Crystal	Symmetry	measured	Theory	Result
K3SbSe4	R3c, #161	-	r2SCAN+rVV10	ρ 3.66 g/cm³; formation energy with respect to competing phases -30 meV atom⁻¹; E_coh per atom 3.07 eV atom⁻¹
Mg3ZnO4	P4/mmm	-	r2SCAN	ρ 4.46 g/cm³; formation energy with respect to competing phases 24 meV atom⁻¹; E_coh per atom 4.86 eV atom⁻¹
Ag3Sb	Pmmn, #59	Ag3Sb (orthorhombic): density = 9.8 g/cm³	r2SCAN	ρ 9.48 g/cm³; formation energy with respect to competing phases 46 meV atom⁻¹; E_coh per atom 2.74 eV atom⁻¹; electronic density of states at the Fermi level N(EF) 0.20 per eV per atom
Th2Ru2Al	Immm	-	r2SCAN	ρ 10.79 g/cm³; E_coh per atom 6.17 eV atom⁻¹; electronic density of states at the Fermi level N(EF) 0.774 per eV per atom
N3Na	Cmce, #64	N3Na (F5_1, trigonal, R-3m): density = 1.846 g/cm³	r2SCAN+rVV10	ρ 1.92 g/cm³; formation energy with respect to competing phases 76 meV atom⁻¹; E_coh per atom 3.98 eV atom⁻¹
CuSe	F-43m, #216	CuSe (P63/mmc): cohesive energy = 603 kJ/mol (heats of formation); CuSe (klockmannite, P63/mmc): density = 5.99 g/cm³ (natural mineral)	r2SCAN	ρ 5.88 g/cm³; E_coh per atom 3.40 eV atom⁻¹; electronic density of states at the Fermi level N(EF) 0.811 per eV per atom
BaGaSn	P6_3/mmc, #194	-	r2SCAN+rVV10	ρ 5.75 g/cm³; formation energy with respect to competing phases -3 meV atom⁻¹; E_coh per atom 3.60 eV atom⁻¹; electronic density of states at the Fermi level N(EF) 0.44 per eV per atom
CaSi2Y	Pmma, #51	-	r2SCAN	ρ 3.40 g/cm³; formation energy with respect to competing phases 6 meV atom⁻¹; E_coh per atom 4.63 eV atom⁻¹; electronic density of states at the Fermi level N(EF) 0.34 per eV per atom
CsAu3S2	P-3m1	-	r2SCAN+rVV10	ρ 7.84 g/cm³; formation energy with respect to competing phases -30 meV atom⁻¹; E_coh per atom 3.58 eV atom⁻¹
Bi2O6U	P-3m1, #164	-	r2SCAN	ρ 9.99 g/cm³; formation energy with respect to competing phases 22 meV atom⁻¹; E_coh per atom 5.21 eV atom⁻¹
BePt2	I4/mmm, #139	-	PBE	ρ 17.10 g/cm³; formation energy with respect to competing phases -67 meV atom⁻¹; E_coh per atom 5.50 eV atom⁻¹; electronic density of states at the Fermi level N(EF) 0.37 per eV per atom
face-centered cubic Au	-	density = 19.3 g/cm³ (native gold), cohesive energy = 3.81 eV per atom (fcc)	r2SCAN	ρ 18.65 g/cm³; E_coh per atom 3.42 eV atom⁻¹; electronic density of states at the Fermi level N(EF) 0.268 per eV per atom
BrOSb	P4/nmm, #129	-	r2SCAN+rVV10	ρ 6.09 g/cm³; formation energy with respect to competing phases 30 meV atom⁻¹; E_coh per atom 3.48 eV atom⁻¹
BaO7RbScSi2	P2_1/m, #11	-	r2SCAN	ρ 4.27 g/cm³; formation energy with respect to competing phases -23 meV atom⁻¹; E_coh per atom 6.21 eV atom⁻¹
BaPdZn	P63/mmc	-	r2SCAN	ρ 6.45 g/cm³; formation energy with respect to competing phases -18 meV atom⁻¹; E_coh per atom 3.07 eV atom⁻¹; electronic density of states at the Fermi level N(EF) 0.45 per eV per atom
GaHSiSr	P3m1, #156	-	r2SCAN	ρ 4.13 g/cm³; formation energy with respect to competing phases -18 meV atom⁻¹; E_coh per atom 3.42 eV atom⁻¹
MnV2O7	P312	-	r2SCAN+U	ρ 3.14 g/cm³
BaHLiTe	P3m1, #156	-	r2SCAN+rVV10	ρ 4.83 g/cm³; E_coh per atom 3.47 eV atom⁻¹
Ho2PtZn	Fm-3m, #225	-	r2SCAN	ρ 11.61 g/cm³; formation energy with respect to competing phases 36 meV atom⁻¹; electronic density of states at the Fermi level N(EF) 0.43 per eV per atom
BaIn3Lu2	I4/mmm, #139	-	PBE	ρ 6.82 g/cm³; formation energy with respect to competing phases 139 meV atom⁻¹; E_coh per atom 3.14 eV atom⁻¹
CeGaNi	Pnma, #62	-	r2SCAN	ρ 8.10 g/cm³; formation energy with respect to competing phases 26 meV atom⁻¹; E_coh per atom 4.40 eV atom⁻¹; electronic density of states at the Fermi level N(EF) 1.18 per eV per atom
NaCl-type NTh	-	density = 11.91 g/cm³ (B1), cohesive energy = 1426 kJ/mol, or 7.39 eV per atom (heats of formation)	r2SCAN+rVV10	ρ 11.93 g/cm³; E_coh per atom 7.42 eV atom⁻¹; electronic density of states at the Fermi level N(EF) 0.50 per eV per atom
HfMg2Nb6O11	P-3m1, #164	-	r2SCAN	ρ 6.58 g/cm³; formation energy with respect to competing phases 55 meV atom⁻¹; E_coh per atom 6.66 eV atom⁻¹; electronic density of states at the Fermi level N(EF) 0.01 per eV per atom
Sr2LuTaO6	C2/m	-	r2SCAN	ρ 7.55 g/cm³; formation energy with respect to competing phases 5 meV atom⁻¹; E_coh per atom 6.77 eV atom⁻¹